HISS predicts that Ta3Nb2Fe (Cmmm, no. 65) (treated as non-magnetic) (remark: doubtful: it includes the strain energy of another functional's geometry) has an energy relative to the ferromagnetically initialized state of 689.9 meV per Fe atom.